1. Co5IrTaTi (No. 25): PET-OMat-S (machine-learned potential) formation energy -0.3 eV/atom
2. BiSbSe3 (No. 11): PET-MAD-S 1.6 (machine-learned potential) formation energy -0.3 eV/atom
3. AlIn3P3As (No. 38): HSE06 (remark: doubtful: it includes the strain energy of another functional's geometry) formation energy -0.4 eV/atom
4. Ga2PtLa (No. 65): PBEsol formation energy -0.9 eV/atom
5. Rb2K2ZnP2 (R-3m): PET-OMat-S (machine-learned potential) formation energy -0.4 eV/atom
6. Sn2Nb6As (No. 189): PBEsol formation energy -0.3 eV/atom
7. PtFe2Mo (No. 119): SevenNet-l3i5 (machine-learned potential) formation energy -0.1 eV/atom
8. Al2Ba3O6 (No. 139): SevenNet-0 (machine-learned potential) formation energy -2.8 eV/atom [observed: Al2Ba3O6 (Pa-3): formation enthalpy = -3522.5 kJ/mol (298 K)]